Simulation summary

| formula | symmetry | case | method | DOS near E_F (about ±0.2 eV) [states/eV per atom] |
|---|---|---|---|---|
| Ti2TaPd3Ge3 | Amm2, orthorhombic | - | DFT-r2SCAN | 0.463 |
| BaAlAu2Zn | I-4m2 | on the lattice of BaMgAu2Zn | r²SCAN+SOC | 0.434 |